Calculated properties

With MPB, on r2SCAN with the gap of HSE06, we obtain for Cu2ZnIn2S5 [Cm] a smallest distance between the centers of two waveguides for 1310 nm light of 1215 nm.